- Al₃AsIn₂P₄ (#160), Sn on the In site (Sn_In) (next to 4 P), 1 in 8: GGA-PBEsol theoretical widest gap near the Fermi level 1.142 eV, theoretical gap between filled and empty levels 0.000 eV
- gallium sulfide (GaS), two-dimensional crystal, under +1.2% of biaxial strain in its plane: AM05 theoretical widest gap near the Fermi level 2.092 eV, theoretical gap between filled and empty levels 2.092 eV
- MgAl2SiO6 (P-3m1), Au substituting for Mg, 1 in 4: HSE06+D3(BJ) (remark: doubtful: the moment doesn't fit the electron count, so bands are partly filled on this k-mesh) theoretical widest gap near the Fermi level 0.825 eV, theoretical gap between filled and empty levels 0.000 eV, net spin moment of the cell 1.5 μB, largest spin moment on one atom 0.600 μB
- magnesium cadmium zinc oxide (MgCdZnO₃) (#8): HSE theoretical widest gap near the Fermi level 2.317 eV, theoretical gap between filled and empty levels 2.317 eV
- β-N₄Si₃, neutral interstitial N (Nᵢ), 28-atom cell: r²SCAN+D3(BJ) theoretical widest gap near the Fermi level 2.131 eV, theoretical gap between filled and empty levels 1.308 eV; vs expt.: undoped N4Si3 (amorphous): band gap 5.0 eV (approximate value)
- ordered Mg₀.₅Zn₀.₅Se (#166): GGA-PBE theoretical widest gap near the Fermi level 0.315 eV, theoretical gap between filled and empty levels 0.315 eV
- ordered In₀.₂₅Ga₀.₇₅P (#160), under +3% of biaxial strain in the (0001) plane ({111} on the underlying cubic axes): WC theoretical widest gap near the Fermi level 0.730 eV, theoretical gap between filled and empty levels 0.730 eV
- Br₂Cs₃I₂Rb (#166), neutral vacant Br site (Va_Br), 32-atom cell: DFT-LDA (remark: doubtful: the moment doesn't fit the electron count, so bands are partly filled on this k-mesh) theoretical widest gap near the Fermi level 3.335 eV, theoretical gap between filled and empty levels 0.000 eV